We ran r2SCAN molecular dynamics on the recoil ejection of Mo from the surface of F/Mo(110) at a coverage of 1.2 atoms/nm² (kick along the outward normal to the Mo atom, which has 10 Mo-Mo and 1 Mo-F bonds to the surface and lies 1.48 Å below the highest atom, 0.84 nm² cell at 0 K) (remark: this method missed its lab check on differences between elements' cohesive energies; it probably has to squeeze past another atom; from the kinematics of one elastic head-on hit from behind, so not a sputtering threshold) and found that its He ion energy at which the maximum energy transfer equals the threshold recoil energy is 52.0 eV, its Ne ion energy at which the maximum energy transfer equals the threshold recoil energy is 13.9 eV, its Ar ion energy at which the maximum energy transfer equals the threshold recoil energy is 9.63 eV, its Kr ion energy at which the maximum energy transfer equals the threshold recoil energy is 8.03 eV, its Xe ion energy at which the maximum energy transfer equals the threshold recoil energy is 8.19 eV and its critical electron-beam energy for recoil ejection is 275 keV.

We ran r2SCAN molecular dynamics on the recoil ejection of H from the surface of Si(100)-(2×1) with one NH₂ and one H on each dimer, all NH₂ on the same side of the dimer row (kick along the outward normal to the H atom, which has 1 H-Si bond to the surface and lies 0.89 Å below the highest atom, 1.18 nm² cell at 0 K) (remark: this method missed its lab check on differences between elements' cohesive energies; from the kinematics of one elastic head-on hit from behind, so not a sputtering threshold) and found that its He ion energy at which the maximum energy transfer equals the threshold recoil energy is 5.58 eV, its Ne ion energy at which the maximum energy transfer equals the threshold recoil energy is 19.8 eV, its Ar ion energy at which the maximum energy transfer equals the threshold recoil energy is 37.4 eV, its Kr ion energy at which the maximum energy transfer equals the threshold recoil energy is 76.4 eV, its Xe ion energy at which the maximum energy transfer equals the threshold recoil energy is 119 eV and its critical electron-beam energy for recoil ejection is 1.65 keV.